tetragonal SnPt2Sc2Te (P-4m2, no. 115); optB86b-vdW; calculated band-gap energy: 0.1 eV
tetragonal cesium tetraiodogallate (I-4, no. 82); DD-r2SCANH with spin-orbit coupling; calculated band-gap energy: 4.4 eV
Cs2BaCdSb2 (Pmc21); r2SCAN+rVV10; calculated band-gap energy: 0.6 eV
monoclinic BeGeO3 (C2/m, no. 12); DD-r2SCANH with spin-orbit coupling; calculated band-gap energy: 6.6 eV
Ca4PBr5 (C2/m); DD-r2SCANH with spin-orbit coupling; calculated band-gap energy: 3.9 eV
rhombohedral Sn2TeI2 (R-3m, no. 166); HSE06+D3; calculated band-gap energy: 1.1 eV
elpasolite CoKCs2F6; r2SCAN; calculated band-gap energy: 2.6 eV
rhombohedral Al2BiLaO6 (R3, no. 146); HSE06; calculated band-gap energy: 4.6 eV